{"formula": "bixbyite In2O3", "case": "H–F defect pair (H_i–F_i), charge +1, spin 1/2, about C1 symmetry, nucleus: In with 6 O at 2.09 to 2.24 Å, 2.24 Å from the atom with the most spin", "xc": "HSE", "remark": "the defect's images may have set the spin's place", "quadrupole coupling eQVzz/h of ¹¹⁵In [MHz]": 204, "field-gradient asymmetry η": 0.84, "net spin on the atom (in its Voronoi cell) [electrons]": -0.009, "net s spin on the atom (in its PAW sphere) [electrons]": -0.011, "net p spin on the atom (in its PAW sphere) [electrons]": -0.010, "net d spin on the atom (in its PAW sphere) [electrons]": 0.007}